Calculated properties

compound  system  method  remark  +2/+1 CTL with respect to the VBM of Si [eV]
near-interface V_O in a HfO2/SiO2/Si(110) heterostructure  0.1 Å into the amorphous HfO2 from interface 2, the first interface of SiO2 with HfO2, at a site bonded to 2 Hf + 1 Si  r²SCAN  one site in one model; a nearby site is lower; a lower state of another sort isn't counted; a lower structure may be missing; the same calculation in HSE06 missed its lab check  0.02